Within HSE06 with spin–orbit coupling, holes in the valence band of Sr2TiSnO6 (space group C2/m, #12) is found to have a thermoelectric power at 900 K and a carrier density of 1e+18 cm⁻³ of 834 μV/K, a thermoelectric power at 900 K and a carrier density of 1e+19 cm⁻³ of 636 μV/K, a thermoelectric power at 900 K and a carrier density of 1e+20 cm⁻³ of 438 μV/K and a thermoelectric power at 900 K and a carrier density of 1e+21 cm⁻³ of 244 μV/K. Within r2SCAN with spin–orbit coupling, holes in the valence band of MgInGaF6 (space group P312, #149) is found to have a thermoelectric power at 900 K and a carrier density of 1e+18 cm⁻³ of 772 μV/K, a thermoelectric power at 900 K and a carrier density of 1e+19 cm⁻³ of 574 μV/K, a thermoelectric power at 900 K and a carrier density of 1e+20 cm⁻³ of 377 μV/K and a thermoelectric power at 900 K and a carrier density of 1e+21 cm⁻³ of 188 μV/K. Within HSE06 with spin–orbit coupling, holes in the valence band of YAgS2 (space group P3m1, #156) is found to have a thermoelectric power at 900 K and a carrier density of 1e+18 cm⁻³ of 756 μV/K, a thermoelectric power at 900 K and a carrier density of 1e+19 cm⁻³ of 558 μV/K, a thermoelectric power at 900 K and a carrier density of 1e+20 cm⁻³ of 360 μV/K and a thermoelectric power at 900 K and a carrier density of 1e+21 cm⁻³ of 171 μV/K. Holes in the valence band of α-B2O3 (space group P3121, #152) was studied in HSE06 with spin–orbit coupling (remark: The holes are so heavy that they may hop rather than move in bands, which the calculation assumes), where its thermoelectric power at 900 K and a carrier density of 1e+18 cm⁻³ equals 951 μV/K, its thermoelectric power at 900 K and a carrier density of 1e+19 cm⁻³ equals 753 μV/K, its thermoelectric power at 900 K and a carrier density of 1e+20 cm⁻³ equals 554 μV/K and its thermoelectric power at 900 K and a carrier density of 1e+21 cm⁻³ equals 356 μV/K. Electron transport in SrCa3S4 (space group Cmmm, #65) was studied in HSE06 with spin–orbit coupling, where its thermoelectric power at 900 K and a carrier density of 1e+18 cm⁻³ equals -640 μV/K, its thermoelectric power at 900 K and a carrier density of 1e+19 cm⁻³ equals -442 μV/K, its thermoelectric power at 900 K and a carrier density of 1e+20 cm⁻³ equals -249 μV/K and its thermoelectric power at 900 K and a carrier density of 1e+21 cm⁻³ equals -91 μV/K. Holes in the valence band of ReO3-type WO3 was studied in r2SCAN with spin–orbit coupling (remark: The undoped crystal's own electrons and holes change the coefficient by 10 μV/K or more up to 10¹⁸ per cm³ at 600 K and up to 10²⁰ at 900 K, and the second set's often at heavier doping and lower temperature too. Those values, of which some even have their sign reversed, hang on the gap, and on giving electrons and holes the same relaxation time. r2SCAN usually makes a gap too narrow. HSE06 gives these bands a gap of 1.51 eV), where its thermoelectric power at 900 K and a carrier density of 1e+18 cm⁻³ equals -320 μV/K, its thermoelectric power at 900 K and a carrier density of 1e+19 cm⁻³ equals 132 μV/K, its thermoelectric power at 900 K and a carrier density of 1e+20 cm⁻³ equals 453 μV/K and its thermoelectric power at 900 K and a carrier density of 1e+21 cm⁻³ equals 266 μV/K. Within r2SCAN with spin–orbit coupling, holes in the valence band of ZnInAlF6 (space group Imma, #74) (remark: The holes are so heavy that they may hop rather than move in bands, which the calculation assumes) is found to have a thermoelectric power at 900 K and a carrier density of 1e+18 cm⁻³ of 826 μV/K, a thermoelectric power at 900 K and a carrier density of 1e+19 cm⁻³ of 627 μV/K, a thermoelectric power at 900 K and a carrier density of 1e+20 cm⁻³ of 429 μV/K and a thermoelectric power at 900 K and a carrier density of 1e+21 cm⁻³ of 228 μV/K. Within r2SCAN with spin–orbit coupling, holes in the valence band of Cs2UO2Br4 (space group P21/c, #14) (remark: The holes are so heavy that they may hop rather than move in bands, which the calculation assumes) is found to have a thermoelectric power at 900 K and a carrier density of 1e+18 cm⁻³ of 814 μV/K, a thermoelectric power at 900 K and a carrier density of 1e+19 cm⁻³ of 616 μV/K, a thermoelectric power at 900 K and a carrier density of 1e+20 cm⁻³ of 418 μV/K and a thermoelectric power at 900 K and a carrier density of 1e+21 cm⁻³ of 220 μV/K. Within HSE06 with spin–orbit coupling, holes in the valence band of AgGaTeSe (space group Cc, #9) is found to have a thermoelectric power at 900 K and a carrier density of 1e+18 cm⁻³ of 621 μV/K, a thermoelectric power at 900 K and a carrier density of 1e+19 cm⁻³ of 426 μV/K, a thermoelectric power at 900 K and a carrier density of 1e+20 cm⁻³ of 247 μV/K and a thermoelectric power at 900 K and a carrier density of 1e+21 cm⁻³ of 111 μV/K. Holes in the valence band of AgCuCdSnSe4 (space group I-4, #82) was studied in r2SCAN with spin–orbit coupling (remark: The undoped crystal's own electrons and holes change the coefficient by 10 μV/K or more up to 10¹⁹ per cm³ at 300 K, up to 10²⁰ at 600 K and up to 10²⁰ at 900 K, and the second set's often at heavier doping and lower temperature too. Those values, of which some even have their sign reversed, hang on the gap, and on giving electrons and holes the same relaxation time. r2SCAN usually makes a gap too narrow. HSE06 gives these bands a gap of 0.56 eV), where its thermoelectric power at 900 K and a carrier density of 1e+18 cm⁻³ equals -59 μV/K, its thermoelectric power at 900 K and a carrier density of 1e+19 cm⁻³ equals -24 μV/K, its thermoelectric power at 900 K and a carrier density of 1e+20 cm⁻³ equals 214 μV/K and its thermoelectric power at 900 K and a carrier density of 1e+21 cm⁻³ equals 158 μV/K. Within r2SCAN with spin–orbit coupling, electron transport in Zr6O11 (space group Pmm2, #25) (remark: The undoped crystal's own electrons and holes change the coefficient by 10 μV/K or more up to 10¹⁸ per cm³ at 600 K and up to 10¹⁹ at 900 K, and the second set's often at heavier doping and lower temperature too. Those values hang on the gap, and on giving electrons and holes the same relaxation time. r2SCAN usually makes a gap too narrow. HSE06 gives these bands a gap of 1.15 eV) is found to have a thermoelectric power at 900 K and a carrier density of 1e+18 cm⁻³ of -50 μV/K, a thermoelectric power at 900 K and a carrier density of 1e+19 cm⁻³ of -308 μV/K, a thermoelectric power at 900 K and a carrier density of 1e+20 cm⁻³ of -298 μV/K and a thermoelectric power at 900 K and a carrier density of 1e+21 cm⁻³ of -110 μV/K. Within r2SCAN with spin–orbit coupling, holes in CaSeO4 (space group Cmce) is found to have a thermoelectric power at 900 K and a carrier density of 1e+18 cm⁻³ of 837 μV/K, a thermoelectric power at 900 K and a carrier density of 1e+19 cm⁻³ of 638 μV/K, a thermoelectric power at 900 K and a carrier density of 1e+20 cm⁻³ of 440 μV/K and a thermoelectric power at 900 K and a carrier density of 1e+21 cm⁻³ of 244 μV/K. Within r2SCAN with spin–orbit coupling, electrons in NaTi2(PO4)3 (space group R-3c) (remark: The electrons are so heavy that they may hop rather than move in bands, which the calculation assumes) is found to have a thermoelectric power at 900 K and a carrier density of 1e+18 cm⁻³ of -884 μV/K, a thermoelectric power at 900 K and a carrier density of 1e+19 cm⁻³ of -685 μV/K, a thermoelectric power at 900 K and a carrier density of 1e+20 cm⁻³ of -487 μV/K and a thermoelectric power at 900 K and a carrier density of 1e+21 cm⁻³ of -290 μV/K. Electron transport in Ba2SrO3 (space group P-3m1, #164) was studied in HSE06 with spin–orbit coupling, where its thermoelectric power at 900 K and a carrier density of 1e+18 cm⁻³ equals -659 μV/K, its thermoelectric power at 900 K and a carrier density of 1e+19 cm⁻³ equals -461 μV/K, its thermoelectric power at 900 K and a carrier density of 1e+20 cm⁻³ equals -266 μV/K and its thermoelectric power at 900 K and a carrier density of 1e+21 cm⁻³ equals -99 μV/K. Holes in the valence band of Rb3ZnH5 (space group I4/mcm, #140) was studied in r2SCAN with spin–orbit coupling, where its thermoelectric power at 900 K and a carrier density of 1e+18 cm⁻³ equals 664 μV/K, its thermoelectric power at 900 K and a carrier density of 1e+19 cm⁻³ equals 466 μV/K, its thermoelectric power at 900 K and a carrier density of 1e+20 cm⁻³ equals 272 μV/K and its thermoelectric power at 900 K and a carrier density of 1e+21 cm⁻³ equals 102 μV/K. Within r2SCAN with spin–orbit coupling, holes in the valence band of ScSiTe3 (space group P-31m, #162) (remark: The undoped crystal's own electrons and holes change the coefficient by 10 μV/K or more up to 10¹⁸ per cm³ at 600 K and up to 10¹⁹ at 900 K, and the second set's often at heavier doping and lower temperature too. Those values hang on the gap, and on giving electrons and holes the same relaxation time. r2SCAN usually makes a gap too narrow. HSE06 gives these bands a gap of 0.97 eV) is found to have a thermoelectric power at 900 K and a carrier density of 1e+18 cm⁻³ of 127 μV/K, a thermoelectric power at 900 K and a carrier density of 1e+19 cm⁻³ of 334 μV/K, a thermoelectric power at 900 K and a carrier density of 1e+20 cm⁻³ of 232 μV/K and a thermoelectric power at 900 K and a carrier density of 1e+21 cm⁻³ of 86 μV/K. Holes in the valence band of C7H5KOS (space group C2/c, #15) was studied in r2SCAN with spin–orbit coupling (remark: The holes are so heavy that they may hop rather than move in bands, which the calculation assumes), where its thermoelectric power at 900 K and a carrier density of 1e+18 cm⁻³ equals 812 μV/K, its thermoelectric power at 900 K and a carrier density of 1e+19 cm⁻³ equals 614 μV/K, its thermoelectric power at 900 K and a carrier density of 1e+20 cm⁻³ equals 415 μV/K and its thermoelectric power at 900 K and a carrier density of 1e+21 cm⁻³ equals 215 μV/K. Within HSE06 with spin–orbit coupling, holes in the valence band of ZnPtTeO6 (space group P-31c, #163) is found to have a thermoelectric power at 900 K and a carrier density of 1e+18 cm⁻³ of 846 μV/K, a thermoelectric power at 900 K and a carrier density of 1e+19 cm⁻³ of 648 μV/K, a thermoelectric power at 900 K and a carrier density of 1e+20 cm⁻³ of 449 μV/K and a thermoelectric power at 900 K and a carrier density of 1e+21 cm⁻³ of 249 μV/K. Electron transport in In2Ga3As3S3 (space group Pmm2, #25) was studied in HSE06 with spin–orbit coupling, where its thermoelectric power at 900 K and a carrier density of 1e+18 cm⁻³ equals -396 μV/K, its thermoelectric power at 900 K and a carrier density of 1e+19 cm⁻³ equals -211 μV/K and its thermoelectric power at 900 K and a carrier density of 1e+20 cm⁻³ equals -101 μV/K. Holes in Li2HfO3 (space group C2/c) was studied in HSE06 with spin–orbit coupling, where its thermoelectric power at 900 K and a carrier density of 1e+18 cm⁻³ equals 835 μV/K, its thermoelectric power at 900 K and a carrier density of 1e+19 cm⁻³ equals 636 μV/K, its thermoelectric power at 900 K and a carrier density of 1e+20 cm⁻³ equals 440 μV/K and its thermoelectric power at 900 K and a carrier density of 1e+21 cm⁻³ equals 253 μV/K. Within r2SCAN with spin–orbit coupling, holes in the valence band of Cd5TeS4 (space group R3m, #160) (remark: The undoped crystal's own electrons and holes change the coefficient by 10 μV/K or more up to 10¹⁹ per cm³ at 300 K, up to 10¹⁹ at 600 K and up to 10²⁰ at 900 K, and the second set's often at heavier doping and lower temperature too. Those values, of which some even have their sign reversed, hang on the gap, and on giving electrons and holes the same relaxation time. r2SCAN can close a real gap. HSE06 gives these bands a gap of 0.31 eV) is found to have a thermoelectric power at 900 K and a carrier density of 1e+18 cm⁻³ of -55 μV/K, a thermoelectric power at 900 K and a carrier density of 1e+19 cm⁻³ of -20 μV/K and a thermoelectric power at 900 K and a carrier density of 1e+20 cm⁻³ of 94 μV/K. Electrons in SmCuO2 (space group R-3m) was studied in r2SCAN with spin–orbit coupling, where its thermoelectric power at 900 K and a carrier density of 1e+18 cm⁻³ equals -696 μV/K, its thermoelectric power at 900 K and a carrier density of 1e+19 cm⁻³ equals -498 μV/K, its thermoelectric power at 900 K and a carrier density of 1e+20 cm⁻³ equals -303 μV/K and its thermoelectric power at 900 K and a carrier density of 1e+21 cm⁻³ equals -133 μV/K. Electron transport in Sr7W4O19 (space group C2/m, #12) was studied in HSE06 with spin–orbit coupling, where its thermoelectric power at 900 K and a carrier density of 1e+18 cm⁻³ equals -733 μV/K, its thermoelectric power at 900 K and a carrier density of 1e+19 cm⁻³ equals -534 μV/K, its thermoelectric power at 900 K and a carrier density of 1e+20 cm⁻³ equals -335 μV/K and its thermoelectric power at 900 K and a carrier density of 1e+21 cm⁻³ equals -134 μV/K. Electron transport in As2TeSe2 (space group R3m, #160) was studied in HSE06 with spin–orbit coupling, where its thermoelectric power at 900 K and a carrier density of 1e+18 cm⁻³ equals -279 μV/K, its thermoelectric power at 900 K and a carrier density of 1e+19 cm⁻³ equals -384 μV/K, its thermoelectric power at 900 K and a carrier density of 1e+20 cm⁻³ equals -225 μV/K and its thermoelectric power at 900 K and a carrier density of 1e+21 cm⁻³ equals -120 μV/K. Holes in the valence band of Cd2GeSiP4 (space group I-4, #82) was studied in HSE06 with spin–orbit coupling, where its thermoelectric power at 900 K and a carrier density of 1e+18 cm⁻³ equals 699 μV/K, its thermoelectric power at 900 K and a carrier density of 1e+19 cm⁻³ equals 502 μV/K, its thermoelectric power at 900 K and a carrier density of 1e+20 cm⁻³ equals 312 μV/K and its thermoelectric power at 900 K and a carrier density of 1e+21 cm⁻³ equals 149 μV/K. Within r2SCAN with spin–orbit coupling, holes in the valence band of LaTiNbO6 (space group C2, #5) is found to have a thermoelectric power at 900 K and a carrier density of 1e+18 cm⁻³ of 850 μV/K, a thermoelectric power at 900 K and a carrier density of 1e+19 cm⁻³ of 651 μV/K, a thermoelectric power at 900 K and a carrier density of 1e+20 cm⁻³ of 453 μV/K and a thermoelectric power at 900 K and a carrier density of 1e+21 cm⁻³ of 258 μV/K. Holes in the valence band of KInTe2 (space group I4/mcm, #140) was studied in HSE06 with spin–orbit coupling, where its thermoelectric power at 900 K and a carrier density of 1e+18 cm⁻³ equals 706 μV/K, its thermoelectric power at 900 K and a carrier density of 1e+19 cm⁻³ equals 508 μV/K, its thermoelectric power at 900 K and a carrier density of 1e+20 cm⁻³ equals 311 μV/K and its thermoelectric power at 900 K and a carrier density of 1e+21 cm⁻³ equals 124 μV/K. Holes in Ba3P3N7 (space group P2/c) was studied in HSE06 with spin–orbit coupling, where its thermoelectric power at 900 K and a carrier density of 1e+18 cm⁻³ equals 747 μV/K, its thermoelectric power at 900 K and a carrier density of 1e+19 cm⁻³ equals 548 μV/K, its thermoelectric power at 900 K and a carrier density of 1e+20 cm⁻³ equals 350 μV/K and its thermoelectric power at 900 K and a carrier density of 1e+21 cm⁻³ equals 152 μV/K. Holes in the valence band of baryte (BaSO4) was studied in HSE06 with spin–orbit coupling (remark: The holes are so heavy that they may hop rather than move in bands, which the calculation assumes), where its thermoelectric power at 900 K and a carrier density of 1e+18 cm⁻³ equals 908 μV/K, its thermoelectric power at 900 K and a carrier density of 1e+19 cm⁻³ equals 710 μV/K, its thermoelectric power at 900 K and a carrier density of 1e+20 cm⁻³ equals 511 μV/K and its thermoelectric power at 900 K and a carrier density of 1e+21 cm⁻³ equals 314 μV/K. Holes in TbCoSi3 (space group I4mm) was studied in r2SCAN with spin–orbit coupling (remark: The undoped crystal's own electrons and holes change the coefficient by 10 μV/K or more up to 10²¹ per cm³ at 300 K, up to 10²¹ at 600 K and up to 10²¹ at 900 K, and the second set's often at heavier doping and lower temperature too. Those values, of which some even have their sign reversed, hang on the overlap, and on giving electrons and holes the same relaxation time), where its thermoelectric power at 900 K and a carrier density of 1e+18 cm⁻³ equals -1 μV/K, its thermoelectric power at 900 K and a carrier density of 1e+19 cm⁻³ equals -1 μV/K, its thermoelectric power at 900 K and a carrier density of 1e+20 cm⁻³ equals -1 μV/K and its thermoelectric power at 900 K and a carrier density of 1e+21 cm⁻³ equals 1 μV/K. Within HSE06 with spin–orbit coupling, holes in the valence band of MgSb2Se4 (space group C2/m, #12) is found to have a thermoelectric power at 900 K and a carrier density of 1e+18 cm⁻³ of 628 μV/K, a thermoelectric power at 900 K and a carrier density of 1e+19 cm⁻³ of 434 μV/K, a thermoelectric power at 900 K and a carrier density of 1e+20 cm⁻³ of 245 μV/K and a thermoelectric power at 900 K and a carrier density of 1e+21 cm⁻³ of 110 μV/K. Electrons in HfOS (space group P213) was studied in HSE06 with spin–orbit coupling, where its thermoelectric power at 900 K and a carrier density of 1e+18 cm⁻³ equals -762 μV/K, its thermoelectric power at 900 K and a carrier density of 1e+19 cm⁻³ equals -564 μV/K, its thermoelectric power at 900 K and a carrier density of 1e+20 cm⁻³ equals -366 μV/K and its thermoelectric power at 900 K and a carrier density of 1e+21 cm⁻³ equals -174 μV/K.